Simulation summary

## Cu<sub>2</sub>O (space group Pn-3m), (Na<sub>Cu</sub> + V<sub>Cu</sub>) complex, charge -1, atom: Na with 4 O at 2.25 to 2.26 Å and 4 Cu at 2.82 to 2.83 Å, part of the defect
r2SCAN ΔSCF results
remark: such values missed their lab check, which had only other elements
Na 1s core-level shift with respect to Na_Cu in the 0 charge state: -1.02 eV
initial-state contribution to the Na 1s core-level shift relative to substitutional Na on the Cu site in charge state 0: -1.21 eV
Na 1s XPS shift due to final-state effects (referenced to sodium substituting for copper in the 0 charge state): 0.19 eV

## zinc-blende CdTe (space group F-43m), Na on Cd's site next to interstitial H, charge 0, atom: Na with 6 Te at 2.98 to 3.62 Å and 3 Cd at 3.28 Å, part of the defect
HSE06 ΔSCF on r2SCAN geometries results
remark: such values missed their lab check, which had only other elements
Na 1s core-level shift with respect to Na_Cd in the -1 charge state: 1.10 eV